{"compound": "CH₃O adsorbed on Ir(111) precovered with hexafluoroacetylacetonate at 1.9 per nm²", "system": "1.61 nm² cell, hfac: hexafluoroacetylacetonate", "method": "rev-vdW-DF2", "shortest O-Ir distance (adsorbate O, surface Ir) [angstrom]": 2.19, "carbon–hydrogen bond length in the adsorbate [angstrom]": 1.10, "carbon–oxygen bond length in the adsorbate [angstrom]": 1.45}
{"compound": "OH/IrO₂(110) adsorption system with a bare substrate", "system": "molecularly adsorbed at 0.83 per nm²", "method": "r2SCAN+rVV10", "remark": "the program warned about an electronic state; the thin slab distorts", "shortest adsorbate–surface O–Ir distance [angstrom]": 1.92, "closest H···O hydrogen-bonding contact from adsorbate O-H to the acceptor O [angstrom]": 2.26, "largest change in oxygen-hydrogen bond length on adsorption [angstrom]": -0.001}